When Si in place of Ti at the coincidence-lattice heterointerface of C54 TiSi2(001) and N-terminated TiN(111) (antisite coverage of one per 1.38 nm², surface unit cells matched 7:19, relative rotation 4.2°, -3.1% and -3.6% strain on TiN, a < b < c setting) is calculated with RPBE (remark: the same calculation in r2SCAN missed its lab check; an idealized interface, with no sites tried inside the TiN; may depend strongly on the coverage; the fracture surfaces are metastable; the host has moments that may be an artifact; the conductor would break within itself first), the Rice–Wang ΔW_sep per antisite atom, antisite on the TiSi2 fracture surface (negative = embrittling) is -2.00 eV.

We ran DFT-PBEsol on Si in place of Mo at the MoSi2(110) (tetragonal) / TiN(111) (Ti-terminated) coincidence interface (1 antisite/0.71 nm², 4:9 surface-cell match, twist angle 0.1°, strain in TiN of 0.9% and 0.6%) (remark: the same calculation in r2SCAN missed its lab check; an idealized interface, with no sites tried inside the TiN; the conductor would break within itself first) and found that its Rice–Wang ΔW_sep per antisite atom, antisite on the TiN fracture surface (negative = embrittling) is -0.46 eV.

We ran r²SCAN+rVV10 on substitutional Mo on a Si site at the tetragonal MoSi2(110)/bilayer-graphene coincidence interface (1 antisite/0.71 nm², 4:13 surface cells, 13.9° twist, 2.1% and 1.8% graphene strain) (remark: the same calculation in r2SCAN missed its lab check; an idealized interface, with no sites tried inside the graphene) and found that its Rice-Wang change in the work of separation per antisite atom (negative if embrittling) (antisite atom on the graphene fracture surface) is 6.25 eV and its change in the work of separation per area (antisite atom on the graphene fracture surface) is 1.42 J/m².